r2SCAN+rVV10 predicts that the ligand transfer F* + Al(CH3)2(OCH3) → OCH3* + AlF(CH3)2, which hands OCH3 to a top Zr atom (originally bonded to 6 F) on (100) face of β-ZrF4 (1.54 nm² cell) has a O-Zr distance at the transition state (a bond that the reaction forms) of 1.96 Å, a Al-F distance at the transition state (a bond that the reaction forms) of 1.86 Å, a Al-O distance at the transition state (a bond that the reaction breaks) of 2.39 Å, a F-Zr distance at the transition state (a bond that the reaction breaks) of 2.11 Å and a lower bound on the transition state's imaginary frequency of 90 cm-1.
RPBE on rescaled r2SCAN geometries gives a free-standing 1.14 nm thick (110) film of Cu (space group Fm-3m) (9 atomic layers, with 5.5 H atoms/nm² adsorbed in an ordered layer on the top face, 300 K, current along [1-10]) (remark: not checked against measurements) a ballistic conductance per width of 10.8 G₀/nm, a ballistic conductance per cross-sectional area of 0.715 ×10¹⁵ S/m², a ratio to the bulk's ballistic conductance per area of 0.640, a ratio to the bulk's conductivity (at the same constant relaxation time) of 0.373 and a ratio to the clean film's ballistic conductance (along the same crystal direction) of 0.626.
RPBE on r2SCAN geometries predicts that one impact of a neutral 25 eV C atom on monoclinic-phase HfO2(-111) without adsorbates (incident along the normal, aimed at a point 0.1 Å from the highest Hf atom, on a line that passes 1.69 Å from O at the top and 0.10 Å from Hf 0.9 Å below the top, slab at 0 K) (remark: not checked against measurements; one trajectory, not a mean; too near zero to tell its sign) has a lasting energy change (of the relaxed slab and whatever left it, at rest, over the untouched slab and the free projectile) of -0.04 eV.
r2SCAN+rVV10//rev-vdW-DF2 predicts that the elementary step *SiI2OCH(CH3)2 → *SiIOCH(CH3)2 + *I on the Si/Ti-terminated (131) facet of TiSi2 (C54 structure, a < b < c) (remark: the same calculation in rev-vdW-DF2 missed its lab check) has an activation barrier from the adsorbed reactant of 0.02 eV.